Computed values

r²SCAN+rVV10 run on AgCuAl2O4 [C2/c] finished: formation energy = -2.26 eV/atom
PET-MAD run on (112) LaCo2AsN surface [#63] finished: adsorption energy of whole NH3 by a learned potential, which relaxed the structures = -0.94 eV
r²SCAN run on KCa2La2Fe2TiSbO12 [P-1] finished: bulk modulus = 77 GPa
r²SCAN run on (010) tau4-FeAl3Si2 surface [#60], spin polarization neglected finished: surface energy = 1.50 J/m2
r²SCANh run on Zn16Si16PN31 [#1] finished: density = 4.87 g/cm³
r²SCAN run on fluorite-type PtGa2 [#225] finished: bulk modulus = 135 GPa
DD-r²SCANH with spin-orbit coupling run on Sb2Si2O7 [#2] finished: computed band gap = 6.36 eV
r²SCAN run on Sb4Si3O12 [#220] finished: bulk modulus = 37 GPa